{"compound": "the reaction NH3* → NH2* + H* on Mo(110) precovered with 3.6 Br per nm²", "system": "1.12 nm² cell", "method": "optB88-vdW//rev-vdW-DF2", "remark": "not checked against measurements", "energy of reaction with all species adsorbed separately [eV]": -0.77}
{"compound": "isolated system of one neutral phosphorus atom and one neutral tin atom", "system": "lowest electronic state found, relative to the separated-atom limit", "method": "scalar-relativistic Hartree-Fock", "remark": "not checked against measurements", "interaction energy at a separation of 2 Å [eV]": 0.823, "interaction energy at a separation of 2.2 Å [eV]": -0.508}
{"compound": "Ru(C2H4)Cl3(a) → RuCl3(a) + C2H4(a) at the Al-terminated RuAl(100) surface", "method": "optB88-vdW//rev-vdW-DF2", "remark": "this method puts whole depositions too far uphill; the program warned about an electronic state; a bond is so stretched that an adsorbate may be little more than its pieces", "energy of reaction with all species adsorbed separately [eV]": 0.78}
{"compound": "an isolated pair of neutral Si and Ni atoms", "system": "lowest electronic state found, head-on collision, by centre-of-mass energy", "method": "scalar-relativistic r2SCAN", "remark": "not checked against measurements", "internuclear separation at closest approach for E = 1 eV [Å]": 1.525, "internuclear separation at closest approach for E = 3 eV [Å]": 1.455, "internuclear separation at closest approach for E = 10 eV [Å]": 1.304, "internuclear separation at closest approach for E = 30 eV [Å]": 1.103, "internuclear separation at closest approach for E = 100 eV [Å]": 0.873, "internuclear separation at closest approach for E = 300 eV [Å]": 0.674}
{"compound": "amorphous phase of HfSiO4", "system": "reaction Si-O + H2O → Si-OH + H-O of one molecule with one Si-O bond, at one 1.61 Å bond picked as typical, with the attacked Si bonded to 4 O, and the leaving O to 1 Si and 2 Hf at angles of 96° and 159° to the bond, in the product", "method": "r2SCAN+rVV10", "remark": "a learned potential made the glass; other bonds change too; the attacked bond doesn't fully break", "Bader charge on the attacked Si atom [e]": 3.24, "leaving O Bader charge [e]": -1.44, "Bader charge of the oxygen from the molecule [e]": -1.37, "Bader charge of the transferred hydrogen [e]": 0.66}
{"compound": "4H-SiC", "system": "carbon divacancy, hk configuration on C sites, total magnetic moment 1 μ_B for q = +3 and 0 μ_B for q = +2", "method": "HISS", "remark": "the pair isn't bound at some charges", "ΔQ (+3/+2) [amu^½ Å]": 4.22, "ΔR_max between charge states +3 and +2 [Å]": 0.66}
{"compound": "amorphous oxide with a metal composition of In:Ga:Zn = 1:3:2", "system": "O atom (bonded to 1 In, 1 Ga and 2 Zn; 3.21 Å from the defect) at interstitial H (charge +1; as a hydroxyl; nearest metals Zn at 2.4 Å, In at 2.4 Å, Zn at 2.5 Å, Zn at 2.7 Å and Zn at 2.7 Å)", "method": "LAK on r2SCAN geometries", "remark": "such values missed their lab check; a learned potential made the glass", "oxygen-17 quadrupolar coupling C_Q [MHz]": -2.65}
{"compound": "wurtzite AlN with 12.5% Mg and 12.5% Ti on the cation sublattice", "system": "zero external stress, random alloy modelled by one Al36Mg6Ti6N48 SQS", "method": "r2SCAN+rVV10", "ECN(Al)": 3.9, "average length of bonds to Al [Å]": 1.892, "ECN(Ti)": 3.9, "average length of bonds to Ti [Å]": 1.922, "ECN(Mg)": 3.9, "average length of bonds to Mg [Å]": 2.044}
{"compound": "acidic Hf–N hydrolysis of Hf(OH)3-NH2 (oxidized Hf nitride surface cluster) with H3O⁺(aq)", "system": "3 more waters included explicitly, 1 mol dm⁻³ etchant, proceeds by hydrolysis", "method": "ωB97M-V/SMD//B3LYP-D4", "remark": "this method missed its lab check; includes the metal's uptake of water; the metal may hold too few waters", "reactant-complex free energy at 25 °C, referenced to the free reactants [kJ/mol]": -147.3, "free energy barrier to Hf–N bond breaking measured from the isolated reactants at 25 °C [kJ/mol]": -94.9, "Gibbs free energy of the product complex relative to the separated reactants at 25 °C [kJ/mol]": -136.1}
{"compound": "gas-phase ion-pair formation e⁻ + Ru(CO)(CNMe) → Ru(CNMe)⁻ + CO⁺ + e⁻", "system": "CNMe: methyl isocyanide", "method": "ωB97M-V//ωB97X-D3(BJ)", "remark": "not checked against measurements; a ground state's spin is unsure", "thermodynamic threshold energy at 0 K [eV]": 15.23}
{"compound": "Ti cluster with 3 atoms on Ti(0001)", "system": "lowest total energy among the structures sampled, no cluster-surface reaction", "method": "RPBE", "remark": "the same calculation in r2SCAN+rVV10 missed its lab check; the slab's magnetism may be an artefact", "average adatom–adatom binding energy per atom of the cluster, isolated-adatom reference (positive = attractive) [eV]": 0.33, "detachment energy of one atom to an isolated adatom [eV]": 0.72, "energy per atom relative to the bulk metal [eV]": 0.38, "cohesive energy per atom of the adsorbed cluster, including its bonding to the surface, vs. free atoms (positive = bound) [eV]": 4.43}
{"compound": "amorphous InGaZnO4 (cooled at 3 K/ps)", "system": "O atom (bonded to 1 In, 1 Ga and 1 Zn; 2.67 Å from the defect) at interstitial H (charge +1; as a hydroxyl; nearest metals Zn at 2.5 Å, Zn at 2.6 Å, In at 2.7 Å, Zn at 2.9 Å and Zn at 3.0 Å)", "method": "LAK on r2SCAN geometries", "remark": "such values missed their lab check; a learned potential made the glass", "oxygen-17 quadrupolar coupling C_Q [MHz]": 4.66}